{"compound": "orthorhombic Pt2Ag3Au3", "space_group": "Fmmm", "method": "PET-OMAD-S (machine-learned potential)", "remark": "doubtful: the cell and its end members may not have kept one structure", "mixing enthalpy with respect to Pm-3m PtAg3 and Pm-3m PtAu3 [meV per atom]": -26.39}